First-principles data

Task: estimate the rev-vdW-DF2 result for Al(dmap) adsorbed on Al/Cu-terminated θ-CuAl2(101) (dmap: 1-dimethylamino-2-propoxide).
Answer: closest Al(ads)–Cu(surf) contact 2.45 angstrom, minimum Al-Al bond length between adsorbate and surface 2.73 angstrom, closest O(ads)–Al(surf) contact 1.91 angstrom, d(C–C) in the adsorbate 1.52 angstrom, internal Al-O bond length of the adsorbate 1.89 angstrom and internal C-O bond length of the adsorbate 1.45 angstrom